DFT results

HfTi₄N₄ [Cm, #8] was studied in r²SCAN+rVV10, where its volume equals 10.9 Å³ per atom.
Within the study of adsorption in HSE06+D4 (starting from r²SCAN's structures), the (001) surface of TiVN [P4/nmm, #129] is found to have an adsorption energy of H by HSE06+D4 of 0.22 eV, an adsorption energy of OH by HSE06+D4 of -0.50 eV and an adsorption energy of H less that of OH by HSE06+D4 of 0.73 eV.